Simulation summary

## triclinic CuGd₁₅Si₈O₄₀ (space group #1)
r²SCANh results
r2SCANh band gap: 1.98 eV

## Co15V(TeO3)8F16 (space group P1)
r²SCANh results
r2SCANh band gap: 1.79 eV